{"compound": "the reaction CH3N(CH2)CH2* → CH3N(CH)CH2* + H* on Al-terminated RuAl(100)", "method": "RPBE//rev-vdW-DF2", "remark": "not checked against measurements", "energy change of the surface reaction, each species adsorbed on its own [eV]": 0.77}